Simulation summary

Crystal, Case, Functional, Remark, Result
B in place of one Ru atom in the top plane of the Ru(10-11) surface, -, RPBE on rescaled rev-vdW-DF2 geometries, the same calculation in rev-vdW-DF2 missed its lab check on pure metals, "substitutional impurity formation energy (μ_B set by gaseous BH₃ minus 3/2 H₂, μ_Ru by bulk solid Ru) -0.57 eV; segregation energy relative to the equivalent site 4.4 Å below the surface (negative if this site is favored) -1.61 eV"
(111) twin boundary of C54-type TiSi₂, axis convention a < b < c (shortest to longest), RPBE, not checked against measurements; the cut leaves faces that lie above the crystal's plain ones, W_sep (work of separation) 2.54 J m⁻²
N solute at the Σ9(114)[11̄0] STGB in fcc Cu, 1 solute atom per 1.08 nm², RPBE, only its sign in r2SCAN was checked against measurements; the fracture surfaces are metastable, "Δ(2γ_int) per solute atom in the Rice-Wang model, solute in the as-cleaved position (negative = embrittling) -0.37 eV"
gas-phase reaction Pt(CH3)3Cp → Pt(CH3)3 + Cp, -, RPBE//PBE0-D3(BJ), not checked against measurements, enthalpy of reaction at 298 K 211.5 kJ/mol
glassy InGaZnO₄, "Ga atom (bonded to 4 O; 2.15 Å from the defect) at an O vacancy (charge +2; the missing O was bonded to 1 Ga and 2 Zn; nearest metals Zn at 1.9 Å, Ga at 2.1 Å, Zn at 2.6 Å, Zn at 2.8 Å and Zn at 3.3 Å)", r2SCAN, such values missed their lab check; a learned potential made the glass, NQCC C_Q for Ga-71 35.4 MHz; EFG asymmetry parameter η 0.09
electron-induced heterolytic cleavage InHF₂ → InHF⁺ + F⁻ in the gas phase, -, PBE0-D3(BJ)//ωB97X-D3(BJ), not checked against measurements, 0 K thermochemical threshold energy 9.10 eV
elementary step SiCH₂CHCH₂* → CH₂CHCH₂* + Si* on the Ni-terminated (100) surface of δ-Ni₂Si (axes b < a < c), -, harmonic transition-state theory on optB88-vdW//rev-vdW-DF2, the same calculation in rev-vdW-DF2 missed its lab check on barriers, base-10 logarithm of the forward reaction rate constant in s⁻¹ at 200 °C 3.2; base-10 logarithm of the forward reaction rate constant in s⁻¹ at 300 °C 5.0; base-10 logarithm of the forward reaction rate constant in s⁻¹ at 400 °C 6.2
α-cristobalite SiO₂(101) with an F coverage of 4.9 nm⁻², "ligand transfer F* + Hhfac → hfac* + HF, which hands hfac to a top Si atom (originally bonded to 3 O and 1 F), 1.63 nm² supercell", r2SCAN+rVV10, -, QTAIM charge of the reacting Si atom in the transition state 3.37 e; QTAIM charge of the reacting F atom in the transition state -0.80 e; QTAIM charge of the reacting H atom in the transition state 0.71 e
gas-phase reaction InMe2 → InMe + Me, -, CCSD(T)//PBE0-D3(BJ), not checked against measurements, reaction enthalpy for bond cleavage at 298 K 98.0 kJ/mol
hydroxyl-covered monoclinic HfO₂(1̄11) with OH densities of 2.3 nm⁻² (terminal) and 2.3 nm⁻² (bridging), "surface Hf atom (bonded to 7 O; 1.8 Å below the adsorbate-free surface's top heavy atom) beside intact adsorbed Hf(OMe)4, coverage = 0.76/nm2", r2SCAN+rVV10, a bond of the surface opens, min. Hf-O bond distance 2.05 Å; length of the longest hafnium–oxygen bond 2.28 Å
"cleavage of hydrogen from surface-bound CH₃C(CH)O, with CH₃C(C)O and H both staying adsorbed, on RuAl(100) terminated by aluminum", -, optB88-vdW//rev-vdW-DF2, the same calculation in rev-vdW-DF2 missed its lab check; a much lower path may exist, activation energy (Ea) relative to the adsorbed reactant state 1.60 eV
gaseous CH2FCN⁻, "doublet, much stretched, anion of: fluoroacetonitrile", ωB97X-D3(BJ), -, F partial atomic charge (Hirshfeld) -0.59 e; N partial atomic charge (Hirshfeld) -0.36 e; Hirshfeld spin density on F 0.20; Hirshfeld spin density on N 0.24